Simulation summary

rev-vdW-DF2 run on CNC(CH₃)NC on the (101̄5) surface of ruthenium finished: shortest adsorbate-to-substrate C–Ru bond distance = 2.03 Å, shortest adsorbate-to-substrate N–Ru bond distance = 2.43 Å, longest C-N bond length in the adsorbate = 1.42 Å, d_C–C of the adsorbed species = 1.50 Å, adsorbate C–H bond length = 1.10 Å